Calculated properties

## hydroxylated m-HfO2(-111) slab with 2.3 singly coordinated and 2.3 bridge-bonded OH groups per nm² of surface, surface O atom (bonded to 2 H and Hf; donating an H bond to O; 0.1 Å above the adsorbate-free surface's top heavy atom) beside intact adsorbed SnCl4, coverage 0.76 per nm²
PBEsol ΔSCF on r2SCAN+rVV10 geometries results
remark: its lab check passed, but had no case like this; a bond of the surface opens
core-level O 1s binding energy (from the vacuum level of the adsorbate-free surface, calibrated to one measured line): 538.68 eV
core-level O 1s binding-energy shift (relative to the substrate's own line): 3.33 eV

## amorphous SiO2 with surface densities of 2.1 OSi(CH3)3 and 2.1 OH per nm², O atom (in C7H6O; bonded to C, and to Si of the surface) of reacted benzaldehyde (turned into C8H9O (with CH3 from the slab, on Si)), coverage 0.69 per nm²
r2SCAN ΔSCF on r2SCAN+rVV10 geometries results
remark: its lab check passed, but had no case like this; one small patch, and a learned potential made the glass; the surface is metastable, as it has a lower form; other products may be lower
core-level O 1s binding energy (from the vacuum level of the adsorbate-free surface, calibrated to one measured line): 536.78 eV
core-level O 1s binding-energy shift (relative to the substrate's own line): -0.80 eV
initial-state part of the O 1s shift (relative to the substrate's own line): -0.65 eV
final-state (screening) part of the O 1s shift (relative to the substrate's own line): -0.15 eV